DFT results

1. ScAsO4 (space group P2_1/c): DFT (PBE) shear modulus 106.1 GPa, Young's modulus 265 GPa
2. MoO2Cl2 (space group Fmm2): r²SCAN+rVV10 shear modulus 15 GPa, Young's modulus 38 GPa